Computed values

SnMo2O6 in P2_1/c | r²SCAN+U+rVV10 | density: 6.42 g cm⁻³ | energy relative to the most stable decomposition products: 12 meV per atom
NaLaScTaO6 in Pc | DFT (r2SCAN) | shear modulus of elasticity: 85 GPa | elastic modulus (E): 217 GPa
Ti3MoN5 in C2/m | DFT (r2SCAN) | cell volume per atom: 10 Å³/atom
Cu2PtMoO6 in C2, no spin | DFT (r2SCAN) | density: 6.18 g cm⁻³ | cohesive energy of the solid: 4.76 eV per atom
CaZrSe3 in Cmcm | r²SCAN+rVV10 | enthalpy of formation: -1.8 eV per atom
Mo2SiO7 in P2_1/m | r²SCAN+rVV10 | net magnetization: 0.0 μB per atom
Ra2TiO4 in Pnma | hybrid DFT (HSE06) | cell volume per atom: 19 Å³/atom
PtSc2O4 in Cmce, no spin | DFT (r2SCAN) | density: 6.69 g cm⁻³ | cohesive energy of the solid: 6.39 eV per atom
perovskite BaZrS3 in Pnma | a fit to the RPA's screening (on r²SCAN's bands) | screening parameter: 1.26 Å⁻¹
Sc4ZrN2 in R3m | DFT (r2SCAN) | density: 4.18 g cm⁻³ | energy relative to the most stable decomposition products: 39 meV per atom | cohesive energy of the solid: 5.71 eV per atom | density of states at the Fermi level: 0.45 per eV per atom
LuBiSnO6 in Pna2_1 | r²SCAN+rVV10 | net magnetization: 0.0 μB per atom
La2Co15Ni2 in R-3m | DFT (r2SCAN) | shear modulus of elasticity: 38 GPa | elastic modulus (E): 104 GPa
Hf2TiN in Immm | DFT (r2SCAN) | shear modulus of elasticity: 90 GPa | elastic modulus (E): 229 GPa
CoPd2Be3 in P-3m1 | DFT (r2SCAN) | theoretical bandgap: 0.0 eV
cubic perovskite KMgH3 | DFT (r2SCAN) | bulk modulus B: 38 GPa
CrMnAsF in P4/nmm | r²SCAN+rVV10 | enthalpy of formation: -1.2 eV per atom
ordered Fe3Ge0.5Si0.5 in P4/mmm | DFT (r2SCAN) | maximum on-site magnetic moment: 2.74 μ_B | spontaneous magnetization: 1.78 T | Fermi-level spin polarization magnitude: 49 % | min(E_non-FM) − E_FM: 98 meV per magnetic atom
CuInSn2SiN4 in P21/c | r²SCAN+rVV10 | density: 6.25 g cm⁻³ | energy relative to the most stable decomposition products: 99 meV per atom | cohesive energy of the solid: 4.48 eV per atom
PbF2 in P42/mnm | DFT (r2SCAN) | theoretical bandgap: 4.0 eV; vs measured: PbF2 (CaF2 type, Fm-3m): band gap 5.0 eV (approximate)
InSn2Sb(201) surface in Pmmn | r²SCAN+rVV10 (remark: perhaps lowered by a distortion) | specific surface energy: 0.6 J m⁻²
Cu2CoSe3 in P321 | r²SCAN+rVV10 | net magnetization: 0.0 μB per atom
Li4NbO5 in P-1 | hybrid DFT (HSE06) | theoretical bandgap: 2.4 eV
Cu12Fe17RuO40 in C2/m | DFT (r2SCAN) | shear modulus of elasticity: 57 GPa | elastic modulus (E): 153 GPa
BaMo4Sb12 in Im-3 | DFT (r2SCAN) | enthalpy of formation: 0.0 eV per atom